With hybrid DFT (HSE06), we obtain for La6CTe5 (space group C2/m) a calculated bandgap energy of 0.0 eV.

With r2SCAN+rVV10, we obtain for Ca$_{4}$SbS$_{2}$ (space group Cmcm, No. 63) a calculated minimum direct energy gap of 0.60 eV and a calculated E$_{g}$^SOC of 0.44 eV.

Calculations on NpAcLiO$_{5}$ (space group C2/c, No. 15) with DFT (r2SCAN) yield a magnetic moment per atom of 0.0 Bohr magnetons per atom.

Calculations on Li2V2Se3S (space group P3m1) with r2SCAN shifted to the HSE06 gap yield a real part of the refractive index at 589 nm with the electric field perpendicular to c of 3.73 and an index of refraction along c at a wavelength of 589 nm of 2.95.

Calculations on Au$_{5}$RhSc$_{6}$ (space group Cmmm, No. 65) with DFT (r2SCAN) yield a dip position in the reflection spectrum of 510 nm and a reflectivity at the bottom of the spectral dip of 24 %.

Calculations on Tl$_{3}$Na$_{2}$RbI$_{6}$ (space group C2/m, No. 12) with r2SCAN+rVV10 yield an E$_{f}$ of -1.1 eV/atom.

Calculations on Ag$_{2}$Zr$_{3}$ (space group I4/mmm, No. 139) with DFT (r2SCAN) yield a bulk modulus of 106 GPa.

With r2SCAN+rVV10, we obtain for HfAg$_{2}$Na$_{2}$Te$_{4}$ (space group C2/m, No. 12) a N_4d(E$_{F}$) of Ag in states/(eV·Ag atom) of 0.008, a N_5d(E$_{F}$) of Hf in states/(eV·Hf atom) of 0.13, a N_5s(E$_{F}$) of Te in states/(eV·Te atom) of 0.00 and a N_5p(E$_{F}$) of Te in states/(eV·Te atom) of 0.032.